First-principles data

triclinic Cu(NO<sub>3</sub>)<sub>2</sub> [P-1], at a temperature of 300 K
functional: r2SCAN+rVV10
wavenumber below which modes carry 50% of the heat in a polycrystal with 100 nm grains: 71 cm-1
wavenumber below which modes carry 90% of the heat in a polycrystal with 100 nm grains: 177 cm-1